When BaSrRuNbO6 [R-3m] (2 + 2 superlattice) is calculated with DFT-r2SCAN, the density of states N(E) averaged over approximately EF ± 0.4 eV is 0.259 states/eV per atom, the spin polarization near the Fermi level is -84.95 % and the largest atomic spin magnetic moment is 0.902 μ_B.
We ran DFT-r2SCAN on NbMoB4 [P6/mmm] (1 + 1 superlattice) and found that its theoretical density is 7.157 g/cc, its average distance from each atom to its closest neighbor is 1.993 angstrom, its cell parameter a is 3.085 angstrom, its unit-cell edge length c is 6.535 angstrom, its average distance d_avg from Mo to the 12 nearest atoms is 2.407 angstrom and its average distance d_avg from Nb to the 12 nearest atoms is 2.427 angstrom.
We ran DFT-r2SCAN on CoPb2 [I4/mcm] and found that its average volume per atom is 20.6 Å^3/atom.
We ran DFT-PBEsol on Ca2Mn2SbAsH2 [P21/m] (2 + 2 superlattice) (remark: not the ground state) and found that its computed band gap is 0.00 eV.